First-principles data

Ta3N5 in Cmcm, Sr_Ta, on the 4c site with 6 N neighbours at a mean 2.08 Å, with chemical potentials relative to the elements of -1.66 eV for Sr and -1.68 eV for Ta by r²SCAN with HSE06 band edges (remark: not converged with the cell's size; not checked against measurements) → ΔEf(q = +1) with the Fermi energy at the VBM 5.00 eV, ΔEf(q = 0) with the Fermi energy at the VBM 5.36 eV, ΔEf(q = -3) with the Fermi energy at the VBM 8.62 eV
luzonite-type Ga3AlAs4, Ni_Al, an ordered alloy, in the growth that favours it most, with chemical potentials relative to the elements of -0.36 eV for Ni and -1.02 eV for Al by r²SCAN with HSE06 band edges (remark: not converged with the cell's size; not checked against measurements) → ΔEf(q = +1) with the Fermi energy at the VBM 1.66 eV
beta-Ga2O3, Cl_i, with the pure elements as reservoirs by HSE06 (remark: a lower state may be missing; not checked against measurements) → ΔEf(q = +3) with the Fermi energy at the VBM 0.90 eV
ZrSiO4 in I41/amd, Cd_Zr, in the growth that favours it most, with chemical potentials relative to the elements of -1.59 eV for Cd and -9.21 eV for Zr by r²SCAN with HSE06 band edges (remark: not checked against measurements) → ΔEf(q = 0) with the Fermi energy at the VBM 5.45 eV, ΔEf(q = -2) with the Fermi energy at the VBM 7.22 eV, defect formation energy E^f for a mid-gap Fermi level 0.77 eV
zeta-Nb2O5, Ag_i, in the growth that favours it most, with chemical potentials relative to the elements of 0 eV for Ag by r²SCAN with HSE06 band edges (remark: a lower state may be missing; an unsure finite-size correction; not checked against measurements) → ΔEf(q = +5) with the Fermi energy at the VBM -5.61 eV, ΔEf(q = +4) with the Fermi energy at the VBM -4.80 eV
monoclinic HfO2, N_i, with the pure elements as reservoirs by HSE06 (remark: a lower state may be missing; not checked against measurements) → ΔEf(q = +2) with the Fermi energy at the VBM 0.37 eV
ceria (CeO2) in Fm-3m, B_O, with chemical potentials relative to the elements of 0 eV for B and 0 eV for O by r²SCAN with HSE06 band edges (remark: an unsure finite-size correction; not checked against measurements) → ΔEf(q = +5) with the Fermi energy at the VBM -10.10 eV, defect formation energy E^f for a mid-gap Fermi level -1.03 eV
Mg3CdTe4 in P-43m, Pt_Cd, an ordered alloy, with chemical potentials relative to the elements of 0 eV for Pt and 0 eV for Cd by r²SCAN+rVV10 with HSE06 band edges (remark: not checked against measurements) → ΔEf(q = +2) with the Fermi energy at the VBM 1.95 eV, ΔEf(q = +1) with the Fermi energy at the VBM 1.86 eV, ΔEf(q = 0) with the Fermi energy at the VBM 2.57 eV, ΔEf(q = -1) with the Fermi energy at the VBM 4.25 eV, ΔEf(q = -2) with the Fermi energy at the VBM 6.60 eV, defect formation energy E^f for a mid-gap Fermi level 2.57 eV
tetragonal PbTiO3 in P4mm, Pt on Ti's site, in the growth that favours it most, with chemical potentials relative to the elements of -0.12 eV for Pt and -8.05 eV for Ti by r²SCAN with HSE06 band edges + a polaron self-interaction correction (remark: not checked against measurements) → ΔEf(q = +1) with the Fermi energy at the VBM 0.82 eV
cubic La2O3, S_O, in the growth that favours it most, with chemical potentials relative to the elements of -5.02 eV for S and -6.12 eV for O by r²SCAN with HSE06 band edges (remark: an unsure finite-size correction; not checked against measurements) → ΔEf(q = +6) with the Fermi energy at the VBM -6.37 eV, ΔEf(q = +5) with the Fermi energy at the VBM -4.21 eV, ΔEf(q = +4) with the Fermi energy at the VBM -3.86 eV
Al4Sb3As in P-43m, Fe_i, an ordered alloy, in the growth that favours it most, with chemical potentials relative to the elements of -0.1 eV for Fe by r²SCAN+rVV10 with HSE06 band edges (remark: a lower state may be missing; not checked against measurements) → ΔEf(q = +3) with the Fermi energy at the VBM 1.94 eV, ΔEf(q = +2) with the Fermi energy at the VBM 1.13 eV, ΔEf(q = +1) with the Fermi energy at the VBM 1.12 eV, ΔEf(q = 0) with the Fermi energy at the VBM 2.26 eV, ΔEf(q = -2) with the Fermi energy at the VBM 5.88 eV, defect formation energy E^f for a mid-gap Fermi level 1.83 eV
trigonal YOF, Ir_Y, in the growth that favours it most, with chemical potentials relative to the elements of 0 eV for Ir and -7.77 eV for Y by r²SCAN with HSE06 band edges (remark: an unsure finite-size correction; not checked against measurements) → ΔEf(q = +4) with the Fermi energy at the VBM -2.49 eV